First-principles data

r2SCAN+rVV10 run on one Se atom on a free-standing graphene sheet with a 21.8° pentagon–heptagon tilt boundary, atom at the site where it lands finished: harmonic wavenumber ν̃ of the highest-frequency guest mode (rigid membrane) = 222 cm^-1, 2nd highest guest harmonic frequency in the rigid-sheet approximation = 111 cm^-1, 3rd largest harmonic wavenumber from the guest-only partial Hessian (sheet fixed) = 108 cm^-1
r2SCAN+rVV10 run on one selenium atom on free-standing monolayer hexagonal BN with a B monovacancy whose 3 surrounding atoms are replaced by O, atom at the site where it lands finished: harmonic wavenumber ν̃ of the highest-frequency guest mode (rigid membrane) = 206 cm^-1